an N vacancy near the interface of SiO2 on Si3N4, 1.1 Å into the amorphous SiO2 from interface 1, at a site bonded to 3 Si / HISS (remark: one site in one model; shallow levels aren't counted; the defect moves or rebonds away from this site; probably a metastable form) / stable charge state at the VBM of amorphous Si₃N₄: 1 e / q(EF = E_CBM), a-Si₃N₄: -1 e